Ru (0001), bare, reaction Ti(NMe2)4 → C8H23N4Ti* + H* (by C-H scission; Ti(NMe2)4 = tetrakis(dimethylamido)titanium) at a full inhibitor layer of bis(dimethylamino)dimethylsilane (bound by SiMe2(NMe2)2 → SiC6H17N2* + ½ H2; 1.9 per nm²), less one molecule per cell,, slab cell with a surface area of 1.57 nm² | r2SCAN+rVV10 | TS bond length of the reacting C–H pair: 1.57 angstrom | TS bond length of the reacting H–Ru pair: 2.12 angstrom | TS bond length of the reacting C–Ru pair: 2.42 angstrom